Computed values

We ran r²SCAN+rVV10 on wurtzite Al$_{0.67}$Sc$_{0.33}$N co-doped with Hf on 2.08% of cation sites and C on 2.08% of anion sites (zero stress, single Al$_{31}$Sc$_{16}$HfCN$_{47}$ SQS, homogeneous polarization switching via the nonpolar h-BN-like phase) and found that its volume per cation site (at the transition state) is 22.19 Å³, its c/a ratio (at the transition state) is 1.281 and its calculated band gap (at the transition state) is 1.65 eV. When 1.6 O per nm² adsorbed on fully Cl-capped Ge(111) (one Cl on every topmost Ge) (cell area 1.25 nm²) is calculated with HSE06//r²SCAN+rVV10 (remark: a rebuilt layer, which a real surface needn't reach; r2SCAN+rVV10 missed its lab check on level shifts), the highest occupied level of the slab's upper half (relative to vacuum) is -6.52 eV and the lowest unoccupied level of the slab's upper half (relative to vacuum) is -5.36 eV. We ran transition-state theory on r²SCAN+rVV10 on the reaction Si-O + CH3OH → Si-OCH3 + H-O of one molecule with one Si-O bond in amorphous SiO$_2$ containing one OH for every six silicon atoms (simulated as Si$_{36}$O$_{75}$H$_6$) (one site picked for a low-lying product, d(Si–O) = 1.61 Å, ∠Si–O–Si = 141°, attacked Si bound to 4 O, leaving O to 2 Si) (remark: not checked against measurements; the glass is a bond-switching model; no tunnelling or back reaction) and found that its log10 of the prefactor in s⁻¹ (including the zero-point term, 900 °C) is 13.5. When an isolated slab with 8 metal-atom layers built from bulk antipolar Pbca Hf$_{0.5}$Zr$_{0.5}$O$_2$ in the (201) orientation (hkl relative to a 10.0 Å × 5.2 Å × 5.1 Å cell, alternating Hf and Zr cation planes, each surface covered with 6 H$_2$O per 75 Å² cell) is calculated with LDA on r²SCAN+rVV10 geometries (remark: not checked against measurements; some molecules are loosely bound and turn easily; sensitive to the arrangement of H), the magnitude of the difference between its faces' vacuum levels is 0.21 eV. We ran rev-vdW-DF2 on the band of the antisymmetric N-H stretch of weakly hydrogen-bonded NH2 bonded to Si (3 modes per cell) at the reacting site before the step N-H* + SiPh(OMe)3 → N-SiPh(OMe)2* + MeOH on (0001) surface of β-Si$_3$N$_4$ bearing 6.0 NH$_2$ and 6.0 NH per square nanometer (simulation cell of 1.5 nm²) and found that its mean length of the stretching bonds is 1.021 Å. We ran ωB97M-V//ωB97X-D3(BJ) on the gas-phase oxidative addition Ir(hfac)(CO) + NH$_3$ → IrH(hfac)(NH$_2$)(CO) (hfac: hexafluoroacetylacetonate) (remark: this method missed its lab check on transition metals' reaction enthalpies; a species has a lower, rearranged form) and found that its Gibbs energy of reaction at 400 °C and 1 bar is -35.7 kJ/mol. We ran PBEsol on the band of the bend of OH bonded to Si (mixed with the Si-O stretch of OH bonded to Si; bend of OH bonded to Hf and Si; the higher in wavenumber of 2 such; one mode per cell) at the reacting site after the step Hf-O-H* + AlMe3 → Hf-O-AlMe2* + CH4 (earlier: HfCl4 binds at O-H and loses Cl as HCl, then H2O replaces the grafted group's Cl with OH, releasing HCl (three times)) on low-cristobalite SiO$_2$(101) (single-silanol coverage: 4.9 nm⁻²) (simulation cell of 1.6 nm²) (remark: such values missed their lab check in r2SCAN+rVV10; the product may have lower forms) and found that its harmonic wavenumber is 1069 cm-1. We ran HSE06 on Ca on Ga's site next to interstitial Li in wurtzite GaN [P63mc] (charge +1, spin 1/2, about Cs symmetry, nucleus: Li with 3 N at 1.95 to 2.01 Å, 5 Ga at 2.34 to 2.47 Å and 1 Ca at 2.47 Å, part of the defect, 4.57 Å from the atom with the most spin) and found that its isotropic ⁷Li hyperfine coupling a is -0.54 MHz, its axial ⁷Li hyperfine coupling b (A∥ = a + 2b) is 0.34 MHz, its quadrupole coupling eQVzz/h of ⁷Li is -0.17 MHz and its net spin on the atom (in its Voronoi cell) is -0.001 electrons. We ran r2SCAN on an O atom (bonded to 2 In and 2 Zn; 2.53 Å from the defect) at interstitial H (charge -1; as H on metal; nearest metals Zn at 1.7 Å, In at 1.9 Å, Zn at 2.5 Å, Ga at 2.9 Å and In at 3.2 Å) in a-In–Ga–Zn–O with cation ratio In:Ga:Zn = 5:1:3 (remark: not checked against measurements; a learned potential made the glass; usually not the lowest form at this charge; without the cell's charged background, about 0.2 eV higher per unit of positive charge; with the core hole its sign may differ) and found that its initial-state O 1s binding-energy shift (relative to its element's mean in the defect-free film) is -0.12 eV and its initial-state O 1s binding-energy shift (relative to the same atom without the defect) is -0.36 eV. We ran harmonic transition-state theory on rev-vdW-DF2 on the reaction SiH4* → SiH3* + H* on Ir(111) precovered with 1.9 acac per nm² (1.61 nm² cell, acac: acetylacetonate) (remark: this method missed its lab check on clean surfaces' barriers; a bond is so stretched that an adsorbate may be little more than its pieces; the path may rise further; only an estimate, as no saddle converged) and found that its log10 of the backward rate constant in s⁻¹ (300 °C, per site at unit coverages) is -8.5. We ran rev-vdW-DF2 on adsorbed SiH$_3$N(CH$_3$)$_2$ on tetragonal MoSi$_2$(112) (Si termination, 19.4 Mo/nm² preadsorbed) (A = 1.24 nm²) (remark: the surface itself rearranges; the layer rearranges into a lower form than its reference; an adsorbed state may be short-lived; it may split as it lands) and found that its shortest bond from adsorbate N to surface Mo is 2.19 Å, its shortest bond from adsorbate Si to surface Mo is 2.68 Å, its shortest bond from adsorbate H to surface Mo is 1.81 Å, its C-N bond length within the adsorbate is 1.48 Å, its N-Si bond length within the adsorbate is 1.89 Å and its longest Si-H bond length within the adsorbate is 1.79 Å. When an H atom (neighbours Ga at 1.69 Å (which has 3 O), Ga at 1.73 Å (3 O); nearest O at 2.63 and 2.64 Å) at an O vacancy holding one H (charge 0; as H on metal; the missing O was bonded to 1 In and 2 Ga; nearest metals Ga at 1.8 Å, Ga at 2.0 Å, In at 2.4 Å, Zn at 3.3 Å and In at 3.6 Å) in amorphous In-Ga-Zn oxide (In:Ga:Zn = 1:3:2) is calculated with r2SCAN (remark: not checked against measurements; a learned potential made the glass; this form is never the stable one in HSE06), the isotropic ¹H hyperfine coupling is 18 MHz, the principal ¹H hyperfine value (smallest in size) is 14.4 MHz, the principal ¹H hyperfine value (middle in size) is 15.2 MHz and the principal ¹H hyperfine value (largest in size) is 24.5 MHz. We ran HSE06 ΔSCF on r²SCAN+rVV10 geometries on a C atom (in a molecule with no bond to the surface; bonded to 2 H and 2 C; one of 2 alike) of intact adsorbed 3-hexyne on amorphous HfO$_2$ surface with OH at an areal density of 6.7 nm⁻² (θ = 0.84 nm⁻²) (remark: not checked against measurements; one small patch, and a learned potential made the glass) and found that its core-level C 1s binding-energy shift (relative to C bonded to 2 H and 2 C in gaseous hexyne) is -1.10 eV. We ran LAK on r²SCAN geometries on an O atom (bonded to 2 In and 2 Zn at 2.03 to 2.22 Å) in a-In-Zn-O (cation ratio In:Zn = 2:1) (quenched sample no. 8, free of defects) (remark: such values missed their lab check; a learned potential made the glass) and found that its quadrupole coupling C_Q of ¹⁷O is -1.75 MHz. We ran r²SCAN+rVV10 on substitutional Zr on the Al site at the 180° domain wall lying in the (21$\bar{3}$0) plane of wurtzite AlN (IDB* wall with one kink per 2.5 unit cells, moving by kink propagation, q = +1, wall area per defect 123 Å²) and found that its shortest bond of Zr (at its best place at the wall) is 2.02 Å, its Bader charge of Zr (at its best place at the wall) is 2.32 e, its shortest bond of Zr (in its preferred domain) is 2.04 Å and its Bader charge of Zr (in its preferred domain) is 2.31 e. When a single Zn adatom on Si(111), with one CH3 on each top Si atom (unreacted with the surface) is calculated with rev-vdW-DF2 (remark: the same calculation in r2SCAN+rVV10 missed its lab check), the binding energy against the free atom (positive if bound) is 0.09 eV. We ran r2SCAN on an O atom (bonded to 1 In and 3 Zn; 3.37 Å from the defect) at an O vacancy holding one H (charge -1; as H on metal; the missing O was bonded to 3 In and 1 Zn; nearest metals Zn at 1.7 Å, In at 1.9 Å, In at 2.7 Å, Zn at 3.1 Å and In at 3.2 Å) in amorphous In-Ga-Zn oxide (In:Ga:Zn = 5:1:6) (remark: not checked against measurements; a learned potential made the glass; metals trap two of the electrons, and in HSE06 such forms are almost never as stable as charge +1; without the cell's charged background, about 0.2 eV higher per unit of positive charge; with the core hole its sign may differ) and found that its initial-state O 1s binding-energy shift (relative to its element's mean in the defect-free film) is -0.01 eV and its initial-state O 1s binding-energy shift (relative to the same atom without the defect) is 0.14 eV. When the dissociation of adsorbed Co(CO)$_3$(NO) into adsorbed Co(CO)$_2$(NO) and CO on Si-terminated CoSi$_2$(111) with 8.1 preadsorbed Cl atoms per nm² (A = 1.12 nm²) is calculated with r²SCAN+rVV10//rev-vdW-DF2 (remark: the same calculation in rev-vdW-DF2 missed its lab check on clean surfaces' barriers; the surface itself rearranges; the clean surface's value is doubtful), the energy of the transition state less that on the clean surface, both relative to the gas is 1.26 eV. We ran PBE0-D3(BJ)/SMD//B3LYP-D4 on the reaction of the F⁻ anion with Ge(SiH$_3$)(OH)F–SiH$_3$ (model compound for SiGe) that cleaves the Ge–Si linkage in water (plus 3 explicit H2O, etchant conc. 1 M, proceeding associatively) (remark: this method missed its lab check; B3LYP-D4 and ωB97M-V disagree, so the saddle may be misplaced; ωB97M-V's barriers for Ge and SiGe are far above those from measured etch rates) and found that its Gibbs energy barrier at 25 °C (largest rise from the reactants or any minimum reached first) is 134.6 kJ/mol and its log10 of the Eyring rate per bond in s⁻¹ (25 °C, 1 mol/L of etchant) is -10.8. When a slab of hexagonal wurtzite AlN(0001) in contact on both sides with the (0001) surface of short-circuited ruthenium electrodes (8 cation planes thick, hcp Ru strained to fit the film, abrupt single-domain model, with 1/3 H added for each outermost cation at its top interface, polarized away from the top interface, at the interface that the polarization points toward) is calculated with r²SCAN+rVV10 (remark: not checked against measurements), the areal density of contacts from the film's Al to the electrode's Ru is 24.0 per nm², the shortest length of contacts from the film's Al to the electrode's Ru is 2.63 Å and the mean length of contacts from the film's Al to the electrode's Ru is 2.85 Å. We ran HSE06 ΔSCF on r²SCAN geometries on a S dopant on an O site in beta-Ga$_2$O$_3$ [C2/m] (charge +4, on the O site with 3 Ga at 1.84 to 1.94 Å, atom: O with 1 S at 1.58 Å and 1 Ga at 1.98 Å, 1.6 Å from the defect) (remark: such values missed their lab check; metastable, as the same atoms form a lower defect) and found that its core-level O 1s binding-energy shift (relative to the same site in the perfect crystal) is 3.66 eV and its core-level O 1s binding-energy shift (relative to the mean over O's sites in the perfect crystal) is 3.43 eV. We ran HSE06 on Zn on Al's site next to Zr on Al's site in wurtzite AlN [P63mc] (charge +1, spin 1/2, about Cs symmetry, nucleus: Al with 4 N at 1.87 to 1.90 Å, 1.9 Å from the atom with the most spin) (remark: the isotropic part lacks core polarization) and found that its isotropic ²⁷Al hyperfine coupling a is -24.4 MHz and its axial ²⁷Al hyperfine coupling b (A∥ = a + 2b) is 1.06 MHz. When an ordered monolayer of the carboxylic acid C5H10O2 (R-COOH → RCOO* + ½ H2, R = butyl) on pristine Al(111) is calculated with r²SCAN+rVV10 on rev-vdW-DF2 geometries (remark: not checked against measurements; a thicker slab binds a little more weakly; a small difference, which magnifies errors), the reaction energy per added molecule (on going from 3.63 to 4.15 per nm², negative if favourable) is -1.7 eV and the reaction energy per added molecule (on going from 4.15 to 4.84 per nm², negative if favourable) is -2.2 eV. When Na migration by the vacancy mechanism in RuSi [Pm-3m] (on Si's site, paired with a vacancy of Si) is calculated with optB86b-vdW on r²SCAN geometries (remark: not checked against measurements; may not be converged with the cell's size), the solute-vacancy binding energy (positive if they attract) is -0.30 eV. We ran DD-PBE0 on HSE06 geometries on a Cr dopant on a Ti site in antiferrodistortive SrTiO$_3$ (charge +1, spin 1/2, about C1 symmetry, nucleus: Cr with 6 O at 1.75 to 2.11 Å, part of the defect and with the most spin) (remark: transition-metal guests' couplings missed their lab check; some of the distortion may be the host's own; the orbital term is left out, and may be large) and found that its isotropic ⁵³Cr hyperfine coupling a is 27.6 MHz and its axial ⁵³Cr hyperfine coupling b (A∥ = a + 2b) is 25.9 MHz. We ran r²SCAN ΔSCF on r²SCAN+rVV10 geometries on an N atom (bonded to 2 N, and to Zr of the surface) of intact adsorbed benzotriazole on hydroxylated ($\bar{1}$11) face of monoclinic-phase ZrO$_2$ bearing 4.5 bridging OH groups per square nanometer (θ = 0.75 nm⁻²) (remark: not checked against measurements; at best metastable, as a reacted form is lower; a bond of the surface opens) and found that its core-level N 1s binding-energy shift (relative to N bonded to 2 N in gaseous benzotriazole) is -0.56 eV, its initial-state part of the N 1s shift (relative to N bonded to 2 N in gaseous benzotriazole) is 0.76 eV and its final-state (screening) part of the N 1s shift (relative to N bonded to 2 N in gaseous benzotriazole) is -1.32 eV. We ran RPBE//rev-vdW-DF2 on the reaction CH3CH2OH* + O* → CH3CH2O* + OH* on Mo(110) precovered with 10.7 O per nm² (1.12 nm² cell) (remark: the layer has a lower arrangement that the search missed; the layer rearranges into a higher form than its reference, and a lower one may exist) and found that its activation barrier from the separately adsorbed reactants is 0.92 eV, its reverse activation barrier from the separately adsorbed products is 1.27 eV and its energy of the transition state less that on the clean surface, both relative to the gas is 1.05 eV. When an O atom (neighbours Zn at 1.98 Å (which has 6 O), Zn at 2.00 Å (4 O), In at 2.17 Å (5 O), In at 2.18 Å (6 O)) in a-InGaZnO$_4$ cooled at a rate of 270 × 10¹² K/s (no defects, quench #7, broadening = 1 eV, energy calibrated to expt. ZnO peak) is calculated with r²SCAN with half a core hole (remark: such values missed their lab check; a learned potential made the glass), the onset of the O K-edge absorption (where the cross-section reaches 0.25 Mb) is 531.84 eV, the centroid of the O K-edge absorption (over 528 to 548 eV) is 538.68 eV, the peak energy of the O K-edge absorption (1st of 2 peaks) is 536.8 eV and the peak energy of the O K-edge absorption (2nd of 2 peaks) is 545.3 eV. When the reaction Si-O + NH3 → Si-NH2 + H-O of one molecule with one Si-O bond in BSG (Si$_{30}$B$_8$O$_{72}$, B:Si = 4:15) (at one 1.63 Å bond picked for a low transition state and for a low product, with the attacked Si bonded to 4 O, and the leaving O to 1 B and 1 Si at an angle of 137° to the bond) is calculated with r²SCAN+rVV10 (remark: the glass is a bond-switching model), the zero-point correction to the energy of the molecule beside the bond before it reacts (relative to the free gas and the empty glass) is 0.14 eV, the zero-point correction to the transition-state energy (relative to the free gas and the empty glass) is 0.09 eV and the zero-point correction to the reaction energy (from the free gas and the empty glass) is 0.11 eV. We ran DD-PBE0 on HSE06 geometries on a Ga dopant on a Sn site adjacent to a Zn dopant on a Sn site in rutile SnO$_2$ (charge -2, spin 1/2, about Cs symmetry, nucleus: Sn with 6 O at 1.99 to 2.11 Å, 3.71 Å from the atom with the most spin) and found that its net spin on the atom (in its Voronoi cell) is 0.000 electrons. When aqueous-phase HF$_2$⁻ attack cleaving the Hf–N linkage of the HfF$_3$-NH$_2$ cluster representing an oxidized hafnium nitride surface (pathway with the entering group first bound to the metal, at 1 M etchant with 3 more explicit waters) is calculated with ωB97M-V/SMD//B3LYP-D4 (remark: this method missed its lab check; includes the metal's uptake of water; the metal may hold too few waters), the electronic energy of the reactant complex relative to the separated reactants is -221.4 kJ/mol, the electronic energy of the first transition state relative to the separated reactants (Hf-F forms and H transfer) is -203.4 kJ/mol, the electronic energy of the first intermediate relative to the separated reactants (with the bond whole and a new group other than water on the metal) is -257.3 kJ/mol, the electronic energy of the second transition state relative to the separated reactants (Hf-F forms) is -239.4 kJ/mol, the electronic energy of the second intermediate relative to the separated reactants (with the bond whole and a new group other than water on the metal) is -301.0 kJ/mol and the electronic energy of the third transition state relative to the separated reactants (Hf-N breaks) is -257.9 kJ/mol. When H$_2$F$_3$⁻ attack on a Si(CH$_3$)$_3$-NHSiH$_3$ cluster representing SiCN with Si–N bond rupture in aqueous medium (direct reaction in 1 M etchant without forming an adduct, 3 extra explicit solvent waters) is calculated with ωB97M-V/C-PCM//B3LYP-D4 (remark: this method missed its lab check; the change with temperature is unreliable; ωB97M-V's Si-N barriers are far below those from measured etch rates), the log10 of the Eyring rate per bond in s⁻¹ (80 °C, 1 mol/L of etchant) is 0.3.